First-principles data

monoclinic zirconia, complex of N substituting for O and Ca substituting for Zr, ground-state configuration in each charge state; DFT-r2SCAN (remark: the supercell may bias an open shell's anisotropy; not checked against measurements); dΔE_f/dε for (001) in-plane biaxial strain (positive in tension), q = +2, ε_F = 0 at the VBM: -102 meV/%; rate of change of formation energy with axial tensile strain, stress applied along [100] only, charge +2, electron chemical potential at the valence band maximum: -117 meV/%
α-alumina, complex of H at an interstitial site and Ca substituting for Al, ground-state configuration in each charge state; DFT-HSE06 (remark: the supercell may bias an open shell's anisotropy; not checked against measurements); dΔE_f/dε for (001) in-plane biaxial strain (positive in tension), q = +1, ε_F = 0 at the VBM: -316 meV/%; strain derivative of the defect formation energy for uniaxial stress along [100] (tensile strain positive), charge state +1, E_F at the VBM, minimum over defect orientations: -146 meV/%; maximum strain derivative of the defect formation energy over orientations, uniaxial tension along [100], charge state +1, Fermi level at the VBM: -66 meV/%
magnesium oxide, complex of Ti substituting for Mg and N substituting for O, ground-state configuration in each charge state; DFT-HSE06 (remark: the supercell may bias an open shell's anisotropy; not checked against measurements); (dE_f/dε_∥)_min over orientations, (001) biaxial strain, tension positive, q = 0: -77 meV/%; upper bound over defect orientations of the formation energy change per unit tensile biaxial strain in the (001) plane, defect charge 0: -46 meV/%; lowest slope of formation energy vs. tensile strain among defect orientations, uniaxial stress along [110], charge 0: -37 meV/%; strain derivative of the defect formation energy for uniaxial stress along [110] (tensile strain positive), charge state 0, maximum over defect orientations: -22 meV/%
monoclinic hafnium oxide [P21/c], complex of Nb substituting for Hf and C substituting for O, ground-state configuration in each charge state; DFT-HSE06 (remark: the supercell may bias an open shell's anisotropy; not checked against measurements); dΔE_f/dε for (001) in-plane biaxial strain (positive in tension), q = +2, ε_F = 0 at the VBM: 31 meV/%; rate of change of formation energy with axial tensile strain, stress applied along [100] only, charge +2, electron chemical potential at the valence band maximum: 44 meV/%
HZO [Pc], complex of Ta substituting for Hf and Ga substituting for Hf, alloy with ordered site occupancies, energetically preferred defect structure taken separately for each charge; DFT-r2SCAN (remark: the supercell may bias an open shell's anisotropy; not checked against measurements); dΔE_f/dε for (001) in-plane biaxial strain (positive in tension), q = -1, ε_F = 0 at the VBM: 30 meV/%; rate of change of formation energy with axial tensile strain, stress applied along [100] only, charge -1, electron chemical potential at the valence band maximum: 11 meV/%
Si2N2O [Cmc21], C on N's site next to P on Si's site, in its lowest form at each charge; DFT-r2SCAN (remark: the supercell may bias an open shell's anisotropy; not checked against measurements); dΔE_f/dε for (001) in-plane biaxial strain (positive in tension), q = +1, ε_F = 0 at the VBM: 67 meV/%; rate of change of formation energy with axial tensile strain, stress applied along [100] only, charge +1, electron chemical potential at the valence band maximum: 52 meV/%
rutile tin dioxide [P42/mnm], complex of Ga substituting for Sn and Al substituting for Sn, ground-state configuration in each charge state; DFT-r2SCAN (remark: the supercell may bias an open shell's anisotropy; not checked against measurements); dΔE_f/dε for (001) in-plane biaxial strain (positive in tension), q = -1, ε_F = 0 at the VBM: 121 meV/%; rate of change of formation energy with axial tensile strain, stress applied along [100] only, charge -1, electron chemical potential at the valence band maximum: 24 meV/%
alpha-quartz silica, complex of P substituting for Si and Ga substituting for Si, ground-state configuration in each charge state; DFT-HSE06 (remark: the supercell may bias an open shell's anisotropy; not checked against measurements); dΔE_f/dε for (001) in-plane biaxial strain (positive in tension), q = +1, ε_F = 0 at the VBM: -1 meV/%; strain derivative of the defect formation energy for uniaxial stress along [100] (tensile strain positive), charge state +1, E_F at the VBM, minimum over defect orientations: -30 meV/%; maximum strain derivative of the defect formation energy over orientations, uniaxial tension along [100], charge state +1, Fermi level at the VBM: 31 meV/%
β-silicon nitride [P63/m], complex of C substituting for N and Al substituting for Si, ground-state configuration in each charge state; DFT-HSE06 (remark: the supercell may bias an open shell's anisotropy; not checked against measurements); dΔE_f/dε for (001) in-plane biaxial strain (positive in tension), q = +1, ε_F = 0 at the VBM: -310 meV/%; strain derivative of the defect formation energy for uniaxial stress along [100] (tensile strain positive), charge state +1, E_F at the VBM, minimum over defect orientations: -133 meV/%; maximum strain derivative of the defect formation energy over orientations, uniaxial tension along [100], charge state +1, Fermi level at the VBM: -51 meV/%